At the RPBE//rev-vdW-DF2 level, *CH<sub>2</sub>CH + *O → *CH<sub>2</sub>C + *OH on Ru(10-11) shows an activation barrier from the separately adsorbed reactants of 1.16 eV.

At the DFT (PBEsol) level, tetragonal P42/nmc Hf<sub>0.5</sub>Zr<sub>0.5</sub>O<sub>2</sub> with Gd substituting 3.12% of the cation sites and F substituting 1.56% of the anion sites (zero pressure, one Zr<sub>16</sub>Hf<sub>15</sub>GdO<sub>63</sub>F SQS) (remark: not checked against measurements) shows a mean optical permittivity of 5.33.